Calculated properties

tetragonal (P42/nmc) HfO2 with C on 6.25% of the cation sites (stress-free, one quasi-random Hf30C2O64 cell) was studied in GGA-PBEsol (remark: not checked against measurements; the tetragonal cell is distorted, and is tetragonal only on average; the cell is held, and may deform if free), where its orientationally averaged ε_∞ equals 5.00.

lutetium-doped tetragonal ZrO2 (space group P42/nmc) with Lu on 6.25% of its cation sites and compensating vacancies on 1.56% of its O sites (stress-free, one quasi-random Zr30Lu2O63 cell) was studied in DFT-LDA (remark: not checked against measurements), where its orientationally averaged ε_∞ equals 5.52.

Within GGA-PBEsol, tetragonal (P42/nmc) ZrO2 with La on 6.25% of the cation sites, Ga on 6.25% of the cation sites and compensating vacancies on 3.12% of the O sites (stress-free, one quasi-random Zr28La2Ga2O62 cell) (remark: not checked against measurements; the tetragonal cell is distorted, and is tetragonal only on average) is found to have an orientationally averaged ε_∞ of 5.39.

Within r²SCAN+rVV10, La,Ce-codoped m-ZrO2 (P21/c), 12.5% La and 6.25% Ce per cation site, compensating V_O on 3.12% of O sites (stress-free, one quasi-random Zr26La4Ce2O62 cell) (remark: not checked against measurements) is found to have an orientationally averaged ε_∞ of 4.90.

Yb-doped m-Hf0.5Zr0.5O2 (P21/c), 18.8 cat% Yb, with 4.69% compensating O vacancies (stress-free, one quasi-random Hf13Zr13Yb6O61 cell) was studied in DFT-LDA (remark: not checked against measurements), where its orientationally averaged ε_∞ equals 4.89.

Al,Sc-codoped m-HfO2 (P21/c), 6.25% Al and 6.25% Sc per cation site, compensating V_O on 3.12% of O sites (stress-free, one quasi-random Hf28Al2Sc2O62 cell) was studied in DFT-LDA (remark: not checked against measurements), where its orientationally averaged ε_∞ equals 4.84.

Within GGA-PBEsol, neodymium-doped tetragonal ZrO2 (space group P42/nmc) with Nd on 18.8% of its cation sites and compensating vacancies on 4.69% of its O sites (stress-free, one quasi-random Zr26Nd6O61 cell) (remark: not checked against measurements; the tetragonal cell is distorted, and is tetragonal only on average; nearer to cubic than to tetragonal) is found to have an orientationally averaged ε_∞ of 5.36.

P42/nmc Hf0.75Zr0.25O2 containing 4.69% uncompensated V_O per O site (stress-free, one quasi-random Hf24Zr8O61 cell) was studied in r²SCAN (remark: not checked against measurements; the tetragonal cell is distorted, and is tetragonal only on average), where its orientationally averaged ε_∞ equals 5.41.

Al+Nb co-substituted HfO2 with the tetragonal P42/nmc structure (cation-site fractions: 6.25% Al, 6.25% Nb) (clamped to the polar phase's (001) plane at -2% biaxial strain, in its own lowest orientation, one quasi-random Hf28Al2Nb2O64 cell) was studied in r²SCAN+rVV10 (remark: not checked against measurements; the tetragonal cell is distorted, and is tetragonal only on average), where its orientationally averaged ε_∞ equals 4.70.

Within DFT-LDA, (La,Ga):Hf0.5Zr0.5O2, tetragonal P42/nmc, 6.25% La plus 6.25% Ga cation-site substitution with compensating vacancies on 3.12% of O sites (stress-free, one quasi-random Hf14Zr14La2Ga2O62 cell) (remark: not checked against measurements; the tetragonal cell is distorted, and is tetragonal only on average; the cell is held, and may deform if free) is found to have an orientationally averaged ε_∞ of 5.24.

Sc+Ta co-substituted Hf0.5Zr0.5O2 with the tetragonal P42/nmc structure (cation-site fractions: 12.5% Sc, 12.5% Ta) (stress-free, one quasi-random Hf12Zr12Sc4Ta4O64 cell) was studied in r²SCAN+rVV10 (remark: not checked against measurements), where its orientationally averaged ε_∞ equals 4.96.

tetragonal (P42/nmc) ZrO2 with Sc on 6.25% of the cation sites and compensating vacancies on 1.56% of the O sites (clamped to the polar phase's (111) plane at +2% biaxial strain, in its own lowest orientation, one quasi-random Zr30Sc2O63 cell) was studied in r²SCAN+rVV10 (remark: not checked against measurements; the tetragonal cell is distorted, and is tetragonal only on average), where its orientationally averaged ε_∞ equals 4.99.